Computed values

1. La5CuBi3 in P63/mcm: PBEsol K0 58 GPa
2. Cr11WSi24 in F222: r2SCANh formation energy -0.1 eV atom⁻¹
3. PuNi3-type Ni3Pr(10-11) slab: r2SCAN vacuum work function 2.9 eV
4. Al2NiMn in I4/mmm, neutral Mn vacancy, Mn-rich: r2SCAN defect formation energy -0.2 eV
5. In3RbO5 in Pnma: r2SCAN K0 85 GPa
6. Ti6VGa5 in P2/m, (001) surface: r2SCAN vacuum work function 4.5 eV
7. MgBa2B6O12 in R-3: r2SCAN G 35 GPa, elastic modulus 89 GPa
8. Lu2Zn17 in R-3m: r2SCAN formation energy -0.2 eV atom⁻¹
9. PbRb2O3(311) slab in Cmc2_1: r2SCAN+rVV10 surface energy 0.6 J m-2
10. CrGe7As8Te20 in P1: r2SCAN+rVV10 volume 27 Å3/atom
11. SnIBr in Pnma, (101) surface: r2SCAN+rVV10 E_vac − E_VBM 6.2 eV
12. HfSiTe4 in Cmc21: HSE06 computed Eg (direct) 0.80 eV
13. Zn3TeS2 in Cc: HSE06 with spin-orbit coupling where it matters, averaged at 300 K, over all directions average hole effective mass (HSE06) 0.62 mₑ
14. KTaSBr4 in C2, (100) surface: r2SCAN+rVV10 EA (semi-local DFT) 4.86 eV, ionisation energy I at the semilocal level 7.00 eV
15. AlInSe2 in I4/mcm: r2SCAN+rVV10 volumetric mass density 4.91 g/cc, energy relative to competing phases 50 meV/atom, cohesive energy 3.73 eV atom⁻¹
16. Au5La2Ge3(103) slab in P4mm, slab: large: r2SCAN H adsorption energy (r2SCAN) -0.26 eV, *OOH adsorption energy ΔE from r2SCAN 2.036 eV, E_ads(H) − E_ads(OOH) (r²SCAN) -2.30 eV
17. ZnBaF4 in Cmc2_1: r2SCAN G 27 GPa, elastic modulus 72 GPa
18. PtHf44B90 in Cmmm: PBEsol magnetic moment per atom 0.0 μB/atom
19. AgCuCdSnSe4 in I-4: r2SCAN+rVV10 elastic modulus 43 GPa
20. Cu4Al4MoO32S7 in Cm: r2SCAN ion-clamped dielectric constant (r²SCAN) 2.74
21. OsMgO4 in Cmmm: r2SCAN, with faces that a learned potential relaxed and DFT didn't energy of formation of a 5 nm nanocrystal based on surface slabs optimised with an ML potential instead of DFT -1.630 eV atom⁻¹
22. VRuTe3 in P2_1/m, compare: mixture: LDA against the same mixture relaxed again LDA decomposition energy (compound minus competing-phase mixture) 97 meV/atom
23. Y2PdAl in P4/mmm: r2SCAN volume 23 Å3/atom
24. W4NbSi10 in I4/mmm, face: (1 1 0): PBEsol surface energy of the most stable (110) termination 2.43 J m-2
25. InPb4Te5(31-2) slab in C2/m: r2SCAN r2SCAN molecular adsorption energy of H2O -0.38 eV
26. Ga2Au3Cs(011) slab in Pnma: r2SCAN surface energy 0.5 J m-2
27. V4SrO10 in P-1: r2SCAN volumetric mass density 3.91 g/cc, energy relative to competing phases -5 meV/atom, cohesive energy 6.02 eV atom⁻¹
28. FeMo3B3 in Cmcm: r2SCAN volumetric mass density 8.64 g/cc, energy relative to competing phases 29 meV/atom, cohesive energy 6.18 eV atom⁻¹, N(EF) 0.41 per eV per atom
29. Ca3GeBr2 in Immm: HSE06 computed Eg (direct) 0.83 eV, computed SOC-corrected band gap 0.82 eV, volumetric mass density 3.28 g/cc, energy relative to competing phases 43 meV/atom
30. Cu3Ge in P6_3/mmc: PBEsol volumetric mass density 8.94 g/cc, energy relative to competing phases -12 meV/atom, N(EF) 0.26 per eV per atom
31. IrHf3 in I-42m, interstitial Si: r2SCAN (remark: with the framework broken) interstitial silicon binding energy -0.48 eV
32. Ti7SnC16O48 in P-1: r2SCANh computed SOC-corrected band gap 3.30 eV, volumetric mass density 2.83 g/cc, energy relative to competing phases 43 meV/atom